Computed values

Co8Pd (space group I4/mmm), Pd_Co× defect (next to 11 Co and 1 Pd), 27-atom cell
functional: DFT (r2SCAN)
density of states within about 0.4 eV of the Fermi level: 0.803 states/eV per atom
spin polarisation near the Fermi level: -70.04 %
largest spin moment on one atom: 1.988 μB

PtV2Se6 (space group C2/m), v_Se× defect (next to 3 V), 27-atom cell, from the pure elements
functional: PET-OMat-S (machine-learned potential)
remark: doubtful: it includes the strain energy of another functional's geometry
formation energy: 1.53 eV

GaSe (space group P-6m2), Ir substituting for Ga (site 1 of 2), 1 in 16
functional: DFT (PBEsol)
largest spin moment on one atom: 0.023 μB

Hf3TaRu2 (space group P4/mmm), V_Hf× defect (8-fold site), 24-atom cell, from the pure elements
functional: PET-OMat-S (machine-learned potential)
formation energy: 4.11 eV

Cu2SnCl6 (space group R3), O substituting for Cl (site 2 of 2), 1 in 24
functional: r2SCAN+rVV10
net spin moment of the cell: 0.997 μB
largest spin moment on one atom: 0.462 μB

Hf2ZrPd4As4 (space group I-42m)
functional: EV93
calculated band gap: 0.56 eV

Cd5ZnS5Te (space group Cm), V_S× defect (site 3 of 5), 36-atom cell, from the pure elements
functional: BEEF-vdW
remark: doubtful: it includes the strain energy of another functional's geometry
formation energy: 2.35 eV

InCrS3 (space group Cmc21), two-dimensional structure, 1 layer
functional: MS1
electron affinity: 4.59 eV